First-principles data

| compound | symmetry | theory | remark | calculated E_gap [eV] |
|---|---|---|---|---|
| Mg2Pb2SbPAs2 | P1 | r2SCAN | doubtful: the gap is so narrow that the bands may be crossed or inverted | 0.1 |